Simulation summary

We ran HSE06 on Ga3AsS3 (Pc) and found that its theoretical least direct gap is 2.72 eV and its theoretical band gap with spin-orbit coupling is 2.71 eV. We ran HSE06 on Ge7P6Zn3 (P-42m) and found that its theoretical least direct gap is 1.02 eV.